First-principles data

Q: What does HSE06 give for Al-site Mn in cubic ordered AlSb0.75As0.25 (space group P-43m, #215) (atomically ordered alloy)?
A: The minimum Mn–As interatomic distance in charge state 0 is 2.52 Å, the displacement of Mn from the lattice site in charge state 0 is 0.15 Å, the minimum Mn–As interatomic distance in charge state -1 is 2.55 Å and the displacement of Mn from the lattice site in charge state -1 is 0.10 Å.